Relaxed structures from a DFT study of Pb on Ga's site in GaAlSb2 (P-4m2)

They can include metastable forms and reference structures, such as a clean host or a free molecule. Learned potentials proposed many of the starting structures, and made any amorphous part.

A periodic cell (Al12Ga11PbSb24, charge +1), relaxed in r2SCAN+rVV10:
48
Lattice="-4.3383 -8.6766 -6.1288 4.3383 -8.6766 6.1288 -8.6766 4.3383 6.1288" pbc="T T T"
Al -6.553 -6.504 -3.028
Sb -2.18 -13.025 -1.517
Sb -6.498 -8.674 -1.513
Sb -2.163 -8.672 -1.514
Sb -6.48 -4.325 -1.521
Sb -2.159 -4.327 -1.516
Ga -4.328 -8.67 0.005
Ga -4.323 -4.352 0.005
Ga -8.612 -4.336 0.038
Sb -4.327 -10.843 1.505
Sb -0.025 -10.834 1.502
Sb -8.663 -6.52 1.519
Sb -4.34 -6.51 1.524
Sb -0.02 -6.524 1.508
Sb -8.665 -2.154 1.514
Sb -4.341 -2.185 1.517
Sb 0.01 -15.027 1.645
Sb 0.008 -2.336 1.651
Al -6.504 -10.794 3.023
Al -2.177 -10.841 3.068
Al -10.787 -6.507 3.107
Al -6.504 -6.501 3.068
Al -2.177 -6.504 3.064
Al -10.787 -2.165 3.103
Al -6.504 -2.168 3.066
Al -2.215 -2.17 3.104
Sb -6.315 -13.009 4.474
Sb 1.982 -8.682 4.462
Sb -6.517 -8.669 4.601
Sb -2.201 -8.672 4.593
Sb -6.508 -4.334 4.594
Sb -2.182 -4.349 4.609
Sb -6.495 -0.003 4.602
Ga -4.356 -8.671 6.122
Ga -0.063 -8.695 6.144
Ga -8.684 -8.636 6.107
Ga -8.665 -4.338 6.118
Ga -4.351 -4.346 6.122
Ga -0.015 -4.331 6.123
Ga -8.664 -0.047 6.109
Ga -4.333 -0.003 6.127
Sb -4.34 -6.509 7.638
Sb 0.009 -6.512 7.621
Sb -4.341 -2.177 7.634
Al -6.522 -6.555 9.142
Al -6.518 -2.124 9.146
Al -2.16 -6.551 9.153
Pb -4.339 -4.344 12.228

A periodic cell (Al12Ga11PbSb24, charge -1), relaxed in r2SCAN+rVV10 with forces of up to 0.16 eV/Å left:
48
Lattice="-4.3383 -8.6766 -6.1288 4.3383 -8.6766 6.1288 -8.6766 4.3383 6.1288" pbc="T T T"
Al -2.233 -10.897 -3.013
Al -6.595 -6.455 -3.016
Al -2.217 -6.428 -3.047
Sb -2.15 -8.647 -1.597
Sb -2.213 -13.047 -1.479
Sb -6.521 -8.647 -1.517
Sb -6.434 -4.313 -1.453
Sb -2.144 -4.31 -1.473
Pb -12.499 -4.369 -0.167
Ga -4.29 -8.631 -0.06
Ga -0.027 -8.686 -0.006
Ga -0.065 -13.001 0.06
Ga -0.019 -4.371 0.079
Ga -8.607 -4.327 0.057
Ga -4.287 -4.33 0.054
Sb -4.355 -10.768 1.46
Sb -0.052 -10.832 1.531
Sb -4.37 -6.513 1.534
Sb -0.045 -6.547 1.54
Sb -4.373 -2.157 1.54
Sb -8.73 -2.14 1.539
Sb -0.079 -15.078 1.628
Sb -8.749 -6.514 1.553
Sb -0.088 -2.303 1.661
Al -6.54 -10.743 2.996
Al -2.229 -10.864 3.069
Al 2.126 -10.86 3.057
Al -6.557 -6.51 3.075
Al -2.213 -6.52 3.087
Al 2.119 -6.525 3.082
Al -2.253 -2.178 3.139
Al -6.553 -2.146 3.078
Sb -5.661 -13.001 3.948
Sb -6.575 -8.669 4.637
Sb -2.173 -8.702 4.591
Sb 2.208 -8.707 4.558
Sb -2.222 -4.356 4.637
Sb -6.53 -4.331 4.6
Sb -6.551 0.009 4.643
Ga -4.351 -8.693 6.092
Ga 0.058 -8.717 6.071
Ga -4.353 0.015 6.129
Ga -4.375 -4.352 6.16
Ga -0.053 -4.345 6.177
Sb -0.017 -6.588 7.6
Sb -4.395 -6.547 7.636
Sb -4.4 -2.158 7.646
Al -2.201 -6.594 9.124

A periodic cell (Al12Ga11PbSb24, atomic moments summing to 0.5 μB), relaxed in r2SCAN+rVV10:
48
Lattice="-4.3383 -8.6766 -6.1288 4.3383 -8.6766 6.1288 -8.6766 4.3383 6.1288" pbc="T T T"
Al -2.141 -10.872 -3.017
Al -6.567 -6.483 -3.022
Sb -2.141 -8.659 -1.555
Sb -2.176 -13.041 -1.504
Sb -6.501 -8.671 -1.527
Sb -6.476 -4.321 -1.498
Sb -2.144 -4.304 -1.489
Ga -0.023 -12.988 0.001
Ga -4.303 -8.661 -0.035
Pb -12.917 -4.354 0.01
Ga -8.615 -4.323 0.033
Ga -4.312 -4.347 0.015
Sb -4.32 -10.821 1.48
Sb -0.026 -10.837 1.494
Sb -8.687 -6.515 1.519
Sb -4.348 -6.516 1.517
Sb -0.022 -6.525 1.499
Sb -4.354 -2.174 1.515
Sb -8.688 -2.14 1.52
Sb -0.013 -14.978 1.687
Sb -0.024 -2.396 1.7
Al 2.137 -10.88 3.025
Al -6.488 -10.786 3
Al 2.14 -6.485 3.031
Al -2.178 -10.852 3.06
Al -6.518 -6.505 3.064
Al -2.181 -6.504 3.058
Al -6.517 -2.164 3.064
Al -2.236 -2.19 3.117
Al -10.811 -2.117 3.109
Sb -6.225 -13.006 4.383
Sb 2.028 -8.687 4.472
Sb -6.538 -8.672 4.602
Sb -2.203 -8.679 4.582
Sb -2.204 -4.359 4.626
Sb -6.502 -4.335 4.594
Sb -6.502 0.002 4.603
Ga -4.361 -8.671 6.104
Ga -0.032 -8.702 6.1
Ga -8.664 -4.339 6.121
Ga -0.02 -4.335 6.126
Ga -8.661 -0.038 6.131
Ga -4.332 -0.003 6.124
Ga -4.356 -4.356 6.154
Sb 0.011 -6.534 7.602
Sb -4.353 -2.168 7.645
Sb -4.355 -6.532 7.652
Al -2.147 -6.555 9.134

A periodic cell (Al12Ga11PbSb24, charge -1), relaxed in r2SCAN+rVV10:
48
Lattice="-4.3383 -8.6766 -6.1288 4.3383 -8.6766 6.1288 -8.6766 4.3383 6.1288" pbc="T T T"
Al -6.524 -6.435 -3.065
Sb -2.137 -8.648 -1.591
Sb -2.132 -13.027 -1.483
Sb -6.527 -8.605 -1.532
Sb -6.465 -4.274 -1.537
Sb -2.169 -4.309 -1.503
Ga -4.297 -8.63 -0.069
Ga -8.652 -4.292 -0.077
Ga -0.004 -13.079 0.04
Ga -4.321 -4.321 0.017
Sb -4.315 -10.78 1.447
Sb 0.002 -10.894 1.494
Sb -0.006 -6.604 1.479
Sb -8.718 -6.463 1.47
Sb -4.353 -6.496 1.509
Sb -8.702 -2.144 1.484
Sb -4.373 -2.125 1.481
Sb -0.002 -15.154 1.588
Sb -0.079 -2.969 2.092
Al -2.17 -10.797 3.031
Al -6.485 -10.725 2.952
Al -6.547 -6.466 3.035
Al -2.168 -6.438 3.039
Al -6.534 -2.126 3.032
Al 2.129 -10.835 3.076
Al -10.809 -6.537 3.114
Al 2.137 -6.488 3.063
Al -10.84 -2.107 3.068
Al -2.307 -2.134 3.14
Sb -6.323 -12.916 4.353
Sb -6.516 0.061 4.548
Sb 2.179 -8.664 4.565
Sb -6.546 -8.634 4.583
Sb -2.18 -8.623 4.557
Sb -6.508 -4.303 4.575
Sb -2.272 -4.318 4.658
Ga -4.354 -8.66 6.082
Ga 0.016 -8.651 6.052
Ga -8.666 -4.415 6.108
Ga -0.025 -4.31 6.096
Ga -8.666 -0.104 6.09
Ga -4.372 0.02 6.112
Ga -4.393 -4.375 6.2
Pb -8.48 3.891 6.364
Sb 0.021 -6.499 7.594
Sb -4.379 -2.142 7.636
Sb -4.38 -6.551 7.679
Al -2.137 -6.466 9.109

A periodic cell (Al12Ga11PbSb24, charge -1), relaxed in r2SCAN+rVV10 with forces of up to 0.15 eV/Å left:
48
Lattice="-4.3383 -8.6766 -6.1288 4.3383 -8.6766 6.1288 -8.6766 4.3383 6.1288" pbc="T T T"
Al -2.173 -10.878 -3.007
Al -6.611 -6.511 -3.009
Al -2.125 -6.437 -2.976
Sb -2.167 -13.058 -1.52
Sb -6.519 -8.709 -1.543
Sb -2.139 -8.658 -1.542
Sb -6.566 -4.336 -1.467
Sb -2.107 -4.281 -1.451
Ga -4.322 -8.65 -0.039
Ga -8.701 -4.318 0.033
Ga -4.339 -4.326 -0.013
Ga 0.031 -4.219 0.056
Pb 0.077 -16.839 0.284
Sb -4.311 -10.826 1.472
Sb 0.002 -10.725 1.465
Sb -8.715 -6.515 1.526
Sb -4.344 -6.494 1.507
Sb 0.004 -6.407 1.509
Sb -4.358 -2.158 1.508
Sb -8.726 -2.141 1.521
Sb 0.012 -2.145 1.606
Sb -0.037 -14.226 2.163
Al -6.467 -10.871 3.005
Al -2.149 -10.895 3.038
Al 2.145 -10.872 3.031
Al -6.521 -6.505 3.033
Al -2.17 -6.519 3.049
Al -6.532 -2.157 3.043
Al 2.149 -6.543 3.058
Al -2.189 -2.211 3.066
Sb -6.39 -13.055 4.472
Sb -6.502 -8.694 4.537
Sb 2.151 -8.721 4.537
Sb -2.19 -8.711 4.556
Sb -2.185 -4.367 4.608
Sb -6.511 -4.329 4.568
Sb -6.52 0 4.601
Ga 0.005 -8.707 6.047
Ga -4.354 -8.677 6.089
Ga -8.654 -8.555 6.063
Ga -4.355 -4.341 6.126
Ga 0 -4.345 6.126
Ga -8.656 -4.209 6.131
Ga -4.35 -0.006 6.125
Sb -0.006 -6.556 7.587
Sb -4.357 -6.525 7.623
Sb -4.346 -2.174 7.648
Al -2.158 -6.552 9.135

A periodic cell (Al24Ga23PbSb48, charge +1), relaxed in r2SCAN+rVV10:
96
Lattice="8.6766 0 -12.2576 4.3383 13.0149 -6.1288 8.6766 4.3383 12.2576" pbc="T T T"
Sb 10.842 8.654 -13.764
Sb 10.851 13.011 -13.772
Sb 15.174 13.009 -13.777
Ga 13.017 8.677 -12.25
Ga 13.014 13.012 -12.245
Sb 8.695 10.847 -10.75
Sb 17.331 15.175 -10.758
Sb 8.675 6.536 -10.72
Sb 13.018 6.513 -10.731
Sb 13.019 10.848 -10.729
Sb 8.675 2.357 -10.614
Al 10.893 2.179 -9.151
Al 10.851 6.509 -9.194
Al 10.851 10.842 -9.195
Al 15.19 10.842 -9.197
Al 15.178 15.173 -9.195
Sb 6.692 13.009 -7.774
Sb 10.844 8.679 -7.659
Sb 15.185 8.677 -7.656
Sb 10.884 13.015 -7.659
Sb 15.192 13.01 -7.656
Sb 6.503 4.356 -7.639
Sb 10.853 4.357 -7.634
Sb 6.52 8.67 -7.644
Ga 8.677 4.335 -6.125
Ga 13.026 4.342 -6.126
Ga 8.689 8.668 -6.128
Ga 13.014 8.691 -6.147
Ga 8.75 13.019 -6.102
Ga 13.037 13.014 -6.124
Ga 17.352 13.003 -6.132
Sb 4.358 2.176 -4.623
Sb 8.675 2.173 -4.605
Sb 4.338 6.48 -4.59
Sb 8.677 6.507 -4.606
Sb 12.994 6.528 -4.628
Sb 8.685 10.842 -4.611
Sb 13.021 10.848 -4.608
Sb 17.352 10.841 -4.609
Sb 13.018 15.184 -4.603
Sb 17.352 15.175 -4.613
Sb 4.343 10.667 -4.492
Al 6.511 2.17 -3.064
Al 6.514 6.502 -3.063
Al 10.842 6.508 -3.066
Al 15.166 6.551 -3.113
Al 10.856 10.84 -3.065
Al 15.187 10.843 -3.068
Al 19.515 10.84 -3.068
Al 10.854 15.178 -3.061
Al 15.184 15.178 -3.064
Al 6.559 10.824 -3.024
Al 19.479 15.166 -3.026
Sb 14.994 4.332 -1.65
Sb 2.176 4.338 -1.518
Sb 6.501 4.338 -1.524
Sb 10.803 4.335 -1.533
Sb 6.519 8.655 -1.499
Sb 10.841 8.675 -1.523
Sb 15.173 8.676 -1.52
Sb 10.849 13.009 -1.522
Sb 15.184 13.011 -1.524
Ga 4.344 4.347 0.002
Ga 8.655 4.335 0.01
Ga 12.937 4.334 0.022
Ga 8.687 8.668 0.016
Ga 13.006 8.678 -0.002
Ga 17.35 8.743 -0.028
Ga 8.676 12.999 -0.01
Ga 13.019 13.007 -0.003
Ga 17.349 13.012 -0.004
Sb 4.344 2.183 1.524
Sb 8.678 6.503 1.531
Sb 13.009 6.516 1.519
Sb 8.683 10.847 1.526
Sb 13.015 10.847 1.522
Sb 13.015 15.19 1.512
Al 10.83 15.128 3.014
Al 15.197 15.128 3.02
Al 6.509 6.505 3.064
Al 10.842 6.496 3.067
Al 15.136 6.513 3.105
Al 10.85 10.835 3.063
Al 15.18 10.843 3.061
Sb 6.508 4.337 4.602
Sb 10.849 4.332 4.606
Sb 10.846 8.669 4.601
Sb 10.841 13.008 4.608
Ga 8.676 4.338 6.118
Ga 13.011 4.337 6.127
Ga 8.677 8.677 6.118
Ga 13.01 8.673 6.12
Ga 13.018 12.944 6.104
Sb 8.676 6.507 7.643
Al 10.86 6.551 9.149
Pb 8.673 4.338 12.252

A periodic cell (Al24Ga23PbSb48, charge -1), relaxed in r2SCAN+rVV10:
96
Lattice="8.6766 0 -12.2576 4.3383 13.0149 -6.1288 8.6766 4.3383 12.2576" pbc="T T T"
Al 10.841 10.824 -15.295
Sb 10.864 8.661 -13.781
Sb 10.868 13.023 -13.804
Sb 15.178 13.005 -13.817
Ga 8.694 4.384 -12.268
Ga 8.704 8.663 -12.278
Ga 13.044 8.678 -12.274
Ga 8.704 13.013 -12.271
Ga 13.029 13.016 -12.27
Sb 8.726 10.837 -10.78
Sb 17.349 15.158 -10.761
Sb 8.704 6.529 -10.734
Sb 13.038 6.517 -10.734
Sb 13.051 10.851 -10.744
Sb 8.705 2.347 -10.63
Al 6.517 2.192 -9.191
Al 10.887 2.189 -9.181
Al 6.544 6.519 -9.208
Al 10.867 6.507 -9.197
Al 6.582 10.838 -9.241
Al 10.868 10.862 -9.22
Al 15.222 10.851 -9.197
Sb 6.821 13.042 -7.83
Sb 6.536 4.363 -7.672
Sb 6.533 8.691 -7.668
Sb 10.849 8.701 -7.686
Sb 10.942 13.019 -7.656
Sb 15.234 13.025 -7.658
Sb 10.896 4.351 -7.639
Sb 15.209 8.69 -7.65
Ga 4.375 4.33 -6.167
Ga 13.01 8.703 -6.168
Ga 8.705 4.341 -6.149
Ga 13.046 4.351 -6.098
Ga 4.37 8.61 -6.137
Ga 8.698 8.679 -6.147
Ga 8.802 13.026 -6.124
Ga 13.085 13.013 -6.119
Ga 17.389 13.023 -6.132
Sb 4.386 2.187 -4.646
Sb 8.699 2.177 -4.618
Sb 4.363 6.469 -4.62
Sb 8.694 6.516 -4.615
Sb 13.012 6.565 -4.631
Sb 8.713 10.849 -4.614
Sb 13.038 10.852 -4.602
Sb 17.371 10.865 -4.597
Sb 13.035 15.19 -4.599
Sb 17.366 15.195 -4.606
Sb 4.366 10.609 -4.434
Al 2.236 2.207 -3.118
Al 6.527 2.165 -3.075
Al 10.864 2.175 -3.069
Al 2.204 6.512 -3.081
Al 6.522 6.509 -3.073
Al 10.861 6.519 -3.067
Al 15.16 6.563 -3.105
Al 10.877 10.854 -3.058
Al 15.195 10.86 -3.057
Al 10.874 15.19 -3.054
Al 15.198 15.192 -3.058
Al 6.567 10.801 -3.037
Sb 14.874 4.367 -1.713
Sb 2.178 4.349 -1.538
Sb 6.481 4.339 -1.538
Sb 10.774 4.348 -1.53
Sb 6.566 8.655 -1.493
Sb 10.864 8.685 -1.516
Sb 15.196 8.693 -1.517
Sb 10.867 13.024 -1.513
Sb 15.19 13.029 -1.517
Ga 4.331 4.348 -0.006
Ga 8.625 4.333 0
Ga 12.904 4.349 0.005
Ga 8.716 8.649 0.039
Ga 13.029 8.693 0.002
Ga 8.665 13.002 -0.034
Ga 13.03 13.036 0.02
Sb 4.371 2.183 1.523
Sb 13.023 6.52 1.523
Sb 8.704 10.855 1.519
Sb 13.033 10.862 1.534
Sb 13.035 15.211 1.546
Sb 8.7 6.489 1.553
Al 10.819 15.17 3.029
Al 6.528 6.514 3.074
Al 10.864 6.509 3.08
Al 10.859 10.858 3.069
Sb 6.525 4.349 4.617
Sb 10.865 4.345 4.616
Sb 10.854 8.689 4.604
Sb 10.877 13.031 4.607
Pb 13.021 17.295 6.035
Ga 8.695 4.348 6.133
Ga 8.694 8.685 6.143
Sb 8.692 6.514 7.666

A periodic cell (Al24Ga23PbSb48, atomic moments summing to 0.5 μB), relaxed in r2SCAN+rVV10:
96
Lattice="8.6766 0 -12.2576 4.3383 13.0149 -6.1288 8.6766 4.3383 12.2576" pbc="T T T"
Sb 10.844 8.652 -13.764
Sb 10.851 13.013 -13.782
Sb 15.173 13.011 -13.794
Ga 8.685 8.674 -12.261
Ga 13.02 8.675 -12.251
Ga 8.681 13.01 -12.258
Ga 13.018 13.012 -12.258
Sb 8.704 10.842 -10.754
Sb 17.343 15.169 -10.753
Sb 8.68 6.545 -10.716
Sb 13.019 6.51 -10.728
Sb 13.023 10.85 -10.731
Sb 8.687 2.393 -10.582
Al 6.511 6.505 -9.196
Al 10.853 6.507 -9.188
Al 6.541 10.806 -9.237
Al 15.198 10.844 -9.198
Al 10.852 10.851 -9.196
Al 15.191 15.178 -9.195
Al 10.892 2.198 -9.149
Sb 6.751 13.024 -7.808
Sb 10.845 8.688 -7.661
Sb 15.193 8.681 -7.657
Sb 15.214 13.014 -7.655
Sb 6.511 4.357 -7.643
Sb 10.877 4.362 -7.616
Sb 6.516 8.676 -7.648
Sb 10.909 13.019 -7.649
Ga 13.015 8.69 -6.152
Ga 4.352 4.329 -6.138
Ga 8.685 4.339 -6.128
Ga 13.038 4.351 -6.1
Ga 8.687 8.675 -6.134
Pb 4.363 13.005 -6.125
Ga 8.766 13.02 -6.117
Ga 13.062 13.016 -6.127
Ga 17.369 13.008 -6.132
Sb 4.369 2.178 -4.625
Sb 8.684 2.172 -4.608
Sb 4.341 6.473 -4.597
Sb 8.681 6.515 -4.604
Sb 13.007 6.546 -4.613
Sb 8.686 10.848 -4.608
Sb 17.356 10.846 -4.606
Sb 13.022 10.85 -4.609
Sb 13.021 15.188 -4.601
Sb 17.353 15.182 -4.61
Sb 4.343 10.62 -4.44
Al 2.203 2.21 -3.115
Al 6.518 2.168 -3.063
Al 2.172 6.502 -3.07
Al 6.513 6.507 -3.062
Al 10.849 6.511 -3.061
Al 15.171 6.547 -3.101
Al 10.857 10.841 -3.065
Al 15.184 10.84 -3.069
Al 10.856 15.182 -3.06
Al 15.186 15.177 -3.064
Al 6.554 10.807 -3.019
Al 19.484 15.154 -3.024
Sb 14.979 4.341 -1.662
Sb 2.171 4.34 -1.522
Sb 6.498 4.34 -1.524
Sb 10.804 4.338 -1.528
Sb 6.534 8.653 -1.483
Sb 10.845 8.678 -1.514
Sb 15.187 8.682 -1.515
Sb 10.847 13.012 -1.525
Sb 15.19 13.01 -1.524
Ga 4.339 4.345 -0.005
Ga 8.655 4.333 0.005
Ga 12.945 4.338 0.006
Ga 8.693 8.655 0.033
Ga 13.016 8.681 -0.001
Ga 17.357 8.746 -0.008
Ga 8.666 13.003 -0.021
Ga 13.02 13.014 -0.008
Sb 4.35 2.182 1.523
Sb 8.686 6.492 1.547
Sb 13.012 6.515 1.52
Sb 8.685 10.852 1.521
Sb 13.02 10.854 1.522
Sb 13.023 15.189 1.522
Al 10.83 15.142 3.024
Al 6.512 6.503 3.07
Al 10.852 6.497 3.072
Al 15.152 6.523 3.095
Al 10.85 10.84 3.059
Sb 6.513 4.34 4.613
Sb 10.857 4.333 4.607
Sb 10.854 8.677 4.603
Sb 10.855 13.008 4.607
Ga 8.687 4.335 6.121
Ga 8.685 8.676 6.12
Ga 13.02 12.94 6.118
Sb 8.684 6.507 7.648

A periodic cell (Al12Ga11PbSb24, charge +1), relaxed in HSE06 with forces of up to 0.11 eV/Å left:
48
Lattice="-4.3383 -8.6766 -6.1288 4.3383 -8.6766 6.1288 -8.6766 4.3383 6.1288" pbc="T T T"
Al -6.546 -6.505 -3.03
Sb -2.179 -13.024 -1.523
Sb -6.5 -8.676 -1.522
Sb -2.165 -8.675 -1.524
Sb -6.486 -4.327 -1.526
Sb -2.163 -4.329 -1.519
Ga -8.672 -8.679 0
Ga -4.33 -8.668 0.001
Ga -8.618 -4.334 0.037
Ga -4.328 -4.349 0.009
Sb -4.324 -10.84 1.507
Sb -0.02 -10.836 1.508
Sb -8.665 -6.516 1.523
Sb -4.337 -6.51 1.526
Sb -0.016 -6.52 1.511
Sb -8.668 -2.157 1.523
Sb -4.337 -2.179 1.522
Sb 0.009 -15.044 1.634
Sb 0.007 -2.317 1.638
Al -6.499 -10.799 3.023
Al -2.174 -10.841 3.066
Al -10.794 -6.508 3.101
Al -6.502 -6.503 3.065
Al -2.175 -6.505 3.063
Al -10.793 -2.165 3.101
Al -6.503 -2.169 3.065
Al -2.209 -2.172 3.102
Sb -6.335 -13.01 4.482
Sb 2.001 -8.683 4.47
Sb -6.517 -8.672 4.595
Sb -2.2 -8.673 4.589
Sb -6.51 -4.336 4.591
Sb -2.183 -4.35 4.606
Sb -6.497 -0.003 4.597
Ga -4.356 -8.674 6.125
Ga -0.061 -8.691 6.142
Ga -8.684 -8.638 6.108
Ga -8.669 -4.338 6.121
Ga -4.352 -4.344 6.124
Ga -0.015 -4.332 6.126
Ga -8.667 -0.042 6.109
Sb -4.339 -6.508 7.644
Sb 0.013 -6.513 7.629
Sb -4.339 -2.175 7.641
Al -6.519 -6.555 9.146
Al -6.517 -2.126 9.148
Al -2.158 -6.549 9.154
Pb -4.341 -4.345 12.243

A periodic cell (Al12Ga11PbSb24, net moment 1 μB), relaxed in HSE06:
48
Lattice="-4.3383 -8.6766 -6.1288 4.3383 -8.6766 6.1288 -8.6766 4.3383 6.1288" pbc="T T T"
Al -2.139 -10.872 -3.016
Al -6.565 -6.483 -3.021
Sb -2.139 -8.658 -1.561
Sb -2.179 -13.043 -1.511
Sb -6.504 -8.673 -1.534
Sb -6.474 -4.32 -1.504
Sb -2.147 -4.306 -1.496
Ga -0.025 -12.985 0
Ga -4.304 -8.658 -0.037
Pb -12.917 -4.356 0.014
Ga -8.617 -4.321 0.031
Ga -4.312 -4.348 0.02
Sb -4.321 -10.818 1.483
Sb -0.023 -10.839 1.503
Sb -8.688 -6.513 1.523
Sb -4.345 -6.519 1.526
Sb -0.022 -6.523 1.503
Sb -4.355 -2.171 1.518
Sb -8.685 -2.142 1.528
Sb -0.014 -14.975 1.691
Sb -0.021 -2.399 1.708
Al 2.14 -10.88 3.026
Al -6.485 -10.786 3.001
Al 2.14 -6.485 3.028
Al -2.179 -10.852 3.058
Al -6.518 -6.505 3.061
Al -2.178 -6.503 3.06
Al -6.515 -2.164 3.065
Al -2.236 -2.191 3.114
Al -10.811 -2.117 3.107
Sb -6.229 -13.008 4.376
Sb 2.03 -8.686 4.466
Sb -6.537 -8.671 4.596
Sb -2.206 -8.681 4.575
Sb -2.203 -4.358 4.621
Sb -6.505 -4.337 4.587
Sb -6.501 0.003 4.597
Ga -4.362 -8.672 6.108
Ga -0.034 -8.7 6.098
Ga -8.664 -4.341 6.125
Ga -0.021 -4.337 6.13
Ga -8.663 -0.036 6.129
Ga -4.333 -0.005 6.128
Ga -4.357 -4.354 6.152
Sb 0.014 -6.536 7.611
Sb -4.356 -6.529 7.656
Sb -4.35 -2.17 7.653
Al -2.148 -6.556 9.131

A periodic cell (Al12Ga11PbSb24, charge -1), relaxed in HSE06:
48
Lattice="-4.3383 -8.6766 -6.1288 4.3383 -8.6766 6.1288 -8.6766 4.3383 6.1288" pbc="T T T"
Al -2.229 -10.893 -3.018
Al -6.596 -6.454 -3.022
Al -2.214 -6.429 -3.046
Sb -2.156 -8.647 -1.598
Sb -2.203 -13.045 -1.488
Sb -6.522 -8.644 -1.524
Sb -6.454 -4.32 -1.455
Sb -2.14 -4.308 -1.477
Ga -4.297 -8.638 -0.059
Ga -0.029 -8.683 -0.003
Ga -4.294 -4.329 0.042
Ga -0.061 -13.011 0.061
Ga -0.018 -4.361 0.08
Ga -8.618 -4.321 0.061
Sb -4.353 -10.772 1.472
Sb -0.049 -10.836 1.531
Sb -4.367 -6.511 1.527
Sb -0.035 -6.542 1.542
Sb -4.36 -2.16 1.54
Sb -8.727 -2.132 1.545
Sb -0.076 -15.09 1.635
Sb -8.74 -6.515 1.556
Sb -0.087 -2.291 1.665
Al -6.537 -10.751 2.999
Al -2.224 -10.867 3.074
Al 2.128 -10.857 3.058
Al -6.549 -6.505 3.073
Al -2.21 -6.517 3.082
Al 2.126 -6.53 3.085
Al -6.544 -2.152 3.073
Al -2.246 -2.181 3.143
Sb -5.678 -13.003 3.961
Sb -6.578 -8.666 4.624
Sb -2.178 -8.697 4.588
Sb 2.202 -8.71 4.563
Sb -2.227 -4.361 4.641
Sb -6.53 -4.331 4.601
Sb -6.555 0 4.633
Pb -8.173 -13.041 5.957
Ga -4.359 -8.69 6.088
Ga 0.05 -8.715 6.07
Ga -4.357 0.015 6.125
Ga -4.379 -4.359 6.168
Ga -0.049 -4.34 6.172
Sb -4.389 -6.556 7.647
Sb -0.021 -6.581 7.601
Sb -4.397 -2.155 7.647
Al -2.193 -6.59 9.13

A periodic cell (Al12Ga11PbSb24, charge +1), relaxed in DD-RSH-CAM with forces of up to 0.13 eV/Å left:
48
Lattice="-4.3383 -8.6766 -6.1288 4.3383 -8.6766 6.1288 -8.6766 4.3383 6.1288" pbc="T T T"
Al -6.546 -6.506 -3.031
Sb -2.18 -13.023 -1.529
Sb -6.5 -8.676 -1.528
Sb -2.164 -8.674 -1.529
Sb -6.486 -4.327 -1.532
Sb -2.164 -4.329 -1.526
Ga -8.671 -8.68 0
Ga -4.33 -8.669 0.002
Ga -4.328 -4.35 0.009
Ga -8.62 -4.335 0.037
Sb -4.324 -10.84 1.514
Sb -0.02 -10.838 1.514
Sb -8.666 -6.517 1.528
Sb -4.337 -6.511 1.533
Sb -0.016 -6.519 1.517
Sb -8.668 -2.156 1.528
Sb -4.338 -2.18 1.527
Sb 0.009 -15.05 1.639
Sb 0.006 -2.312 1.644
Al -6.501 -10.799 3.024
Al -2.174 -10.841 3.066
Al -10.794 -6.506 3.1
Al -6.502 -6.503 3.065
Al -2.174 -6.504 3.063
Al -10.793 -2.167 3.1
Al -6.503 -2.168 3.065
Al -2.21 -2.17 3.1
Sb -6.338 -13.01 4.477
Sb 2.006 -8.682 4.466
Sb -6.517 -8.671 4.59
Sb -2.199 -8.673 4.583
Sb -6.51 -4.336 4.584
Sb -2.182 -4.349 4.598
Sb -6.496 -0.002 4.591
Ga -4.355 -8.673 6.125
Ga -0.058 -8.691 6.143
Ga -8.685 -8.641 6.108
Ga -8.668 -4.338 6.122
Ga -4.352 -4.344 6.123
Ga -0.016 -4.332 6.126
Ga -8.667 -0.039 6.108
Sb -4.339 -6.507 7.65
Sb 0.012 -6.513 7.635
Sb -4.339 -2.177 7.647
Al -6.518 -6.554 9.146
Al -6.517 -2.126 9.149
Al -2.159 -6.548 9.155
Pb -4.34 -4.346 12.243

A periodic cell (Al12Ga11PbSb24, net moment 1 μB), relaxed in DD-RSH-CAM:
48
Lattice="-4.3383 -8.6766 -6.1288 4.3383 -8.6766 6.1288 -8.6766 4.3383 6.1288" pbc="T T T"
Al -2.14 -10.871 -3.019
Al -6.559 -6.484 -3.025
Al -2.138 -6.46 -3.021
Sb -2.147 -8.663 -1.562
Sb -2.177 -13.041 -1.517
Sb -6.503 -8.672 -1.54
Sb -6.483 -4.32 -1.51
Sb -2.147 -4.306 -1.502
Ga -0.022 -12.994 -0.002
Ga -4.309 -8.658 -0.033
Pb -12.922 -4.352 0.012
Ga -8.626 -4.322 0.031
Ga -4.316 -4.345 0.016
Sb -4.32 -10.819 1.489
Sb -0.021 -10.841 1.503
Sb -8.686 -6.513 1.528
Sb -4.345 -6.514 1.528
Sb -0.018 -6.522 1.509
Sb -4.35 -2.172 1.526
Sb -8.689 -2.144 1.531
Sb -0.01 -14.993 1.686
Sb -0.019 -2.38 1.704
Al 2.141 -10.878 3.028
Al -6.487 -10.79 3
Al 2.144 -6.488 3.033
Al -2.176 -10.85 3.058
Al -6.516 -6.506 3.062
Al -2.177 -6.505 3.059
Al -6.516 -2.163 3.063
Al -2.229 -2.19 3.114
Sb -6.248 -13.006 4.382
Sb 2.043 -8.688 4.47
Sb -6.534 -8.676 4.589
Sb -2.199 -8.68 4.575
Sb -2.207 -4.359 4.617
Sb -6.506 -4.336 4.583
Sb -6.501 0.003 4.593
Ga -4.36 -8.672 6.108
Ga -0.026 -8.699 6.101
Ga -8.668 -4.34 6.123
Ga -0.022 -4.336 6.128
Ga -8.663 -0.03 6.131
Ga -4.332 -0.004 6.126
Ga -4.36 -4.356 6.152
Sb 0.014 -6.535 7.616
Sb -4.353 -6.529 7.663
Sb -4.351 -2.17 7.654
Al -2.147 -6.552 9.136
